Computed values

## BaSrLaIn₅As₆ in P3m1, no. 156
r2SCAN+rVV10 results
theoretical density: 5.67 g cm⁻³
E_compound − E_competing phases: 34 meV per atom
cohesion energy: 3.70 eV atom⁻¹

## Fe3Co in P42/mmc
r2SCAN results
theoretical density: 8.19 g cm⁻³
E_compound − E_competing phases: 1 meV per atom
cohesion energy: 4.81 eV atom⁻¹
density of states at the Fermi level: 0.31 per eV per atom

## TiV₂O₄ in P1, no. 1
r2SCAN results
theoretical density: 4.96 g cm⁻³
E_compound − E_competing phases: 86 meV per atom
cohesion energy: 6.32 eV atom⁻¹
density of states at the Fermi level: 0.25 per eV per atom

## CdGeAs₂ in Pna2₁, no. 33
r2SCAN results
theoretical density: 5.50 g cm⁻³
E_compound − E_competing phases: 6 meV per atom
cohesion energy: 2.82 eV atom⁻¹
observed: CdGeAs2 (chalcopyrite, I-42d): density = 5.6 g/cm³ (298 K, crystalline)

## Hf₇Nb₂N₉ in Fm3̄m, no. 225
r2SCAN results
theoretical density: 12.60 g cm⁻³
cohesion energy: 7.31 eV atom⁻¹
density of states at the Fermi level: 0.311 per eV per atom

## Ge₂Sb₂Te₃ in R3̄m, no. 166
r2SCAN+rVV10 results
theoretical density: 6.49 g cm⁻³
E_compound − E_competing phases: 89 meV per atom
cohesion energy: 3.03 eV atom⁻¹
density of states at the Fermi level: 0.62 per eV per atom

## (VO)2(SO4)2·H2O in P-1
r2SCAN+U+rVV10 results
theoretical density: 2.79 g cm⁻³
E_compound − E_competing phases: 31 meV per atom

## Ba₂IrPtSi₂ in P2₁, no. 4
r2SCAN results
theoretical density: 8.06 g cm⁻³
E_compound − E_competing phases: 42 meV per atom
cohesion energy: 5.29 eV atom⁻¹
density of states at the Fermi level: 0.61 per eV per atom

## Bi₂Se₃ in P6₃mc, no. 186
r2SCAN+rVV10 results
theoretical density: 7.42 g cm⁻³
E_compound − E_competing phases: -73 meV per atom
cohesion energy: 3.06 eV atom⁻¹
observed: Bi2Se3 (R-3m): density = 7.51 g/cm³ (298 K), cohesive energy = 2.62 eV per atom (heats of formation)

## ThRu₃ in Cmcm, no. 63
r2SCAN results
theoretical density: 12.25 g cm⁻³
E_compound − E_competing phases: 132 meV per atom
cohesion energy: 6.35 eV atom⁻¹
density of states at the Fermi level: 0.70 per eV per atom

## BaSi(BO₃)₂ in R3̄c, no. 167
r2SCAN results
theoretical density: 4.27 g cm⁻³
E_compound − E_competing phases: 96 meV per atom
cohesion energy: 6.46 eV atom⁻¹

## LuNiO3 in P21/c
r2SCAN+U results
theoretical density: 9.10 g cm⁻³
E_compound − E_competing phases: -5 meV per atom